AM05 gives Ni4Bi3AsP4 (P1) (remark: doubtful: it includes the strain energy of another functional's geometry) a ΔHf of -0.2 eV atom⁻¹.
PBE+D3(BJ) gives Hf₃ZrSe₈ (P2/m, monoclinic) a ΔHf of -1.3 eV atom⁻¹.
LDA gives monoclinic ZrO2 (P21/c) (remark: doubtful: it includes the strain energy of another functional's geometry) a ΔHf of -3.8 eV atom⁻¹. Experiment gives it a formation enthalpy of -1097.5 kJ/mol (baddeleyite, 298.15 K).
rSCAN predicts that Ti₂GeO₆ (C222, orthorhombic) (remark: doubtful: it includes the strain energy of another functional's geometry) has a ΔHf of -2.7 eV atom⁻¹.
GGA-PBE gives CaPbSnHfO₆ (Pmm2, orthorhombic) a ΔHf of -2.4 eV atom⁻¹.
PBE+D3 predicts that a two-dimensional (2D) nanosheet of BiSbI₆ (R3, rhombohedral) (1 layer thick) (remark: doubtful: it includes the strain energy of another functional's geometry) has a ΔHf of -0.8 eV atom⁻¹.
PET-OMat-S (machine-learned potential) gives Cd5S4Te (I-4m2) a ΔHf of -0.6 eV atom⁻¹.
MACE-MPA-0 (machine-learned potential) predicts that BaSrAl₇Ga (Cm, monoclinic) has a ΔHf of -0.3 eV atom⁻¹.